Simulation summary

Calculations on GaAl7P2As6 (space group Pm) with DFT (r2SCAN) (remark: doubtful) yield a m_e* of 0.33 m0.

Calculations on C7H7NO2S4 (space group P21/c) (under 1 GPa pressure) with rVV10 (remark: doubtful) yield a m_e* of 3.33 m0.

Calculations on BeHg2SSe2 (space group Cmc21) with DFT (PBEsol) yield a m_e* of 0.06 m0.

Calculations on Li2PtF6 (space group Fm-3m) with DFT (LDA) yield a m_e* of 1.15 m0.

With DFT (LDA), we obtain for MgCd3Zn2S6 (space group P3m1) ((11-20)-plane biaxial strain: -2%) a m_e* of 0.16 m0.

With DFT (r2SCAN), we obtain for MgHgSn2P4 (space group I-4) a m_e* of 0.09 m0.

With DFT (r2SCAN), we obtain for NaHCl2 (space group Pnnm) (under uniaxial strain of +4.5% in the [010] direction, other dimensions fixed) a m_e* of 0.43 m0.

Calculations on C12H8O2S (space group C2/c) (under 1.5 GPa pressure) with r2SCAN+D3(BJ) yield a m_e* of 3.01 m0.

With HSE06+D3, we obtain for C18H10Br2N2 (space group P21/c) (remark: doubtful) a m_e* of 3.32 m0.

With DFT (PBEsol), we obtain for InGaZnO4 (IGZO) (space group R3m) ((10-10)-plane biaxial strain: +0.5%) a m_e* of 0.18 m0. In experiments on unstrained InGaZnO4 (amorphous), the electron mass is 0.34 m_e.

With HSE12s, we obtain for InAlTeS2 (space group Cm) a m_e* of 0.22 m0.

Calculations on CaGe2Te3 (space group Immm) with WC (remark: doubtful) yield a m_e* of 0.11 m0.

With MS0, we obtain for Na2ZnSnSSe3 (space group Cm) a m_e* of 0.21 m0.

Calculations on Na2Li2SrP2 (space group R-3m) with DFT (PBEsol) yield a m_e* of 0.39 m0.

Calculations on YAuSnS3 (space group Cmcm) (-0.75% biaxial strain in the (001) plane) with DFT (PBEsol) yield a m_e* of 0.33 m0.

Calculations on HfZr2S5Te (space group P1) ((001)-plane biaxial strain: -1%) with rev-vdW-DF2 (remark: doubtful) yield a m_e* of 0.49 m0.

With DFT (PBEsol), we obtain for Ca2PbO4 (calcium plumbate) (space group I4/mmm) a m_e* of 0.43 m0.

With WC, we obtain for AuInGeSe4 (space group I-4) (keeping the AgInGeSe4 lattice) (remark: doubtful: the gap is so narrow that the bands may be inverted) a m_e* of 0.04 m0.

Calculations on C16H2Br2F10N4 (space group P-1) (under 4 GPa pressure) with HISS yield a m_e* of 3.44 m0.

With DFT (PBEsol), we obtain for Cd3Zn4S5Se2 (space group R3m) a m_e* of 0.11 m0.

Calculations on Ba2SiO2S2 (space group P21/m) with DFT (PBEsol) yield a m_e* of 0.67 m0.

Calculations on BeHgZn2Se4 (space group R3m) with DFT (r2SCAN) yield a m_e* of 0.11 m0.

With DFT (r2SCAN), we obtain for SrCu3InS4 (space group Ama2) a m_e* of 0.24 m0.

With GLLB-SC, we obtain for HfAl2F8 (space group C2/m) ((010)-plane biaxial strain: -1%) (remark: doubtful) a m_e* of 7.89 m0.

Calculations on Sb2WO6 (space group C2/m) with DFT (r2SCAN) yield a m_e* of 0.97 m0.

With mBJ, we obtain for GeSi2O6 (space group C222) (+1.6% biaxial strain in the (001) plane) a m_e* of 0.65 m0.

With GFN1-xTB (tight binding), we obtain for Ag4CuCl5 (space group R3m) ((0001)-plane biaxial strain: +0.8%) a m_e* of 0.81 m0.

With DFT (PBEsol), we obtain for KAgO2 (space group C2/m) a m_e* of 0.82 m0.

Calculations on CSe2 (carbon diselenide) (space group P42/mnm) with GLLB-SC yield a m_e* of 1.14 m0.

With DFT (r2SCAN), we obtain for LiCu2TaSeS3 (space group C2) (remark: doubtful) a m_e* of 1.05 m0.

Calculations on Mg3HgZn2S6 (space group P1) (P1 order with 50% unlike pairs) with DFT (r2SCAN) yield a m_e* of 0.25 m0.

With DFT (PBEsol), we obtain for Pb3Mg2S4Se (space group R3m) (remark: doubtful: the gap is so narrow that the bands may be inverted) a m_e* of 0.30 m0.